At the MS2 level, Mg4Se7O [#146] (remark: doubtful: it includes the strain energy of another functional's geometry) shows a ΔH_mix relative to MgO2 (Pa-3) and MgSe2 (Pa-3) of 50.45 meV/atom.